Crystal; System; Method; Remark; Result
Cr impurity at the Σ5 (210)[001] symmetric tilt grain boundary in face-centered cubic Cu; substitutional at the most open Cu site, one solute per 0.86 nm²; r²SCAN; this method missed its lab check; segregation energy ΔE_seg from a bulk Cu substitutional site (negative if bound) -0.34 eV
F impurity at the coincidence interface of (111)-oriented Cu and (0001)-oriented Ti; substitution at the most open Cu site, coverage one solute per 0.66 nm², 4:3 surface-cell coincidence, twist 30°, Ti strained -0.6%/-0.6%; r²SCAN; "not checked against measurements; an idealized interface, with no sites tried inside the Ti"; segregation energy ΔE_seg from a bulk Cu substitutional site (negative if bound) -0.94 eV
Co segregated to the coincidence interface between Cu(111) and Al-terminated wurtzite AlN(0001); 1 solute per 0.72 nm², 13:9 surface unit cell match, twist angle 13.9°, AlN strain -2.2% and -2.2%; RPBE; "not checked against measurements; an idealized interface, with no sites tried inside the AlN"; solute binding energy at the most stable site relative to a substitutional site in bulk Cu, negative if bound -0.06 eV
S impurity at the coincidence interface of (111)-oriented Cu and (110)-oriented Mo; substitution at the most open Cu site, coverage one solute per 1.11 nm², 10:8 surface-cell coincidence, twist 5.3°, Mo strained 0.3%/-1.7%; r²SCAN; "not checked against measurements; an idealized interface, with no sites tried inside the Mo"; segregation energy ΔE_seg from a bulk Cu substitutional site (negative if bound) -0.71 eV